compound & space group & functional & result \\
\hline
C$_{15}$H$_{19}$NO$_4$ & P$\bar{1}$, triclinic & r2SCAN+rVV10 & nearest-neighbour bond length d(H–N) 1.01 Å; nearest-neighbour bond length d(H–O) 1.01 Å; nearest-neighbour bond length d(C–H) 1.08 Å; nearest-neighbour bond length d(C–O) 1.23 Å; C–C nearest-neighbor distance 1.39 Å \\
BaAgAu2Ga & I-4m2 & r2SCAN & unscreened Drude plasma energy 4.92 eV; minimum unscreened plasma energy over polarizations 3.90 eV; first (lowest) plasmon energy 9.45 eV; −Re(ε)/Im(ε) at a wavelength of 633 nm 0.73; fraction of incident sunlight absorbed by an opaque specimen 34 %; luminous transmittance T$_{lum}$ for a 10 nm thin film 35 % \\
AgPd$_2$Sc$_4$ & R$\bar{3}$m, rhombohedral & r2SCAN & atomic volume 20.2 Å3/atom \\
Ge$_4$KPt$_4$ & I422, tetragonal & r2SCAN & plasma energy ħω_p 3.22 eV; root-mean-square Fermi velocity 7.49 ×10⁵ m/s; ρ$_0$ × λ 35.6 ×10⁻¹⁶ Ω m²; lowest Drude plasma frequency 3.08 eV; largest principal plasma frequency 3.50 eV; ρλ product along the best axis 29.8 ×10⁻¹⁶ Ω m² \\
CaLaPd4Ge2 & P-6m2 & r2SCAN & elastic stiffness C11 160 GPa; elastic stiffness C12 83.7 GPa; elastic stiffness C13 48.4 GPa; elastic stiffness C33 85.3 GPa; elastic stiffness C44 22.7 GPa \\
BaMnS$_6$Si$_2$ & C2/c, monoclinic & r2SCAN & mean atoms-in-molecules (AIM) charge on Ba 1.53 e; mean atoms-in-molecules (AIM) charge on Mn 1.31 e; mean atoms-in-molecules (AIM) charge on Si 2.66 e; mean atoms-in-molecules (AIM) charge on S -1.36 e \\
Nb3Rh2Au & P4/mmm & r2SCAN & Im ε$_{inter}$ at ħω = 3 eV 18; Im ε$_{inter}$ at ħω = 5 eV 12 \\
Sm3NS3 & Pnma & r2SCAN & mean atoms-in-molecules (AIM) charge on Sm 1.94 e; mean atoms-in-molecules (AIM) charge on N -1.72 e; mean atoms-in-molecules (AIM) charge on S -1.37 e \\
PdS$_6$Ti$_3$ & R$\bar{3}$, rhombohedral & HSE06 & calculated energy band gap 0.00 eV \\
C$_7$H$_{13}$N$_3$O$_5$ & P2$_1$, monoclinic & r2SCAN+SOC & r²SCAN energy gap with spin-orbit interaction 4.32 eV \\
I$_4$K$_2$O$_{20}$U$_3$ & P$\bar{1}$, triclinic & HSE06 & calculated minimum direct energy gap 4.06 eV; calculated band gap including spin-orbit coupling 3.59 eV; calculated min. direct gap (incl. SOC) 3.70 eV \\
C$_{12}$H$_{20}$N$_6$O$_2$ & P$\bar{1}$, triclinic & r2SCAN+rVV10 shifted to the HSE06 gap & refractive index in the long-wavelength limit 1.65; clamped-ion dielectric permittivity ε(∞) 2.73; 589 nm refractive index 1.67; long-wavelength Δn 0.204; refractive-index anisotropy at 589 nm 0.217; V-number 48 \\